Computed values

We ran PET-MAD-S 1.6 (machine-learned potential) on GaCu₂ intermetallic (No. 139) and found that its elastic constant C11 is 120.4 GPa, its elastic constant C12 is 123.0 GPa, its elastic constant C13 is 108.3 GPa, its elastic constant C33 is 164.1 GPa and its elastic constant C44 is 84.04 GPa.